Calculated properties

Cd4BeZnSe2Te4 (No. 156); GGA-PBEsol (remark: doubtful: the gap is so narrow that the bands may be inverted); hole effective mass (harmonic mean over directions) 0.178 m0
inverse spinel Mg2SnO4 (No. 74), applied [010]–[001] shear of +3%; GGA-PBE (remark: doubtful); hole effective mass (harmonic mean over directions) 2.134 m0
K2SeBr6 (No. 225); GLLB-SC (remark: doubtful); hole effective mass (harmonic mean over directions) 1.880 m0
BaFCl (No. 129), -1% isotropic strain within the (100) plane; GGA-PBEsol; hole effective mass (harmonic mean over directions) 1.354 m0; E(ε) − E(0) 1.465 meV per atom; mean in-plane stress σ∥ (positive = tensile) -0.871 GPa